Crystal, Space group, Functional, Highest polar longitudinal optical phonon frequency [cm^-1]
trigonal NbGa₃Ca₃Si₂O₁₄, P321, r²SCAN, 1037
monoclinic WSr₃O₆, C2/m, r²SCAN, 723